aqueous cleavage of the Si-O bond of Si(OH)2-O in the ring Si(OH)2O(SiH2O)4 (a cluster model of SiO2) by HO2⁻ (keeping its O-O bond), 3 additional explicit H₂O, etchant at 1 mol L⁻¹, associative reaction path
functional: ωB97M-V/SMD//B3LYP-D4
remark: this method missed its lab check; the change with temperature is unreliable
Gibbs free energy barrier at 80 °C (largest rise from the reactants or any preceding minimum): 55.9 kJ mol⁻¹
base-10 logarithm of the per-bond Eyring rate in s⁻¹ at 80 °C and an etchant concentration of 1 mol L⁻¹: 4.6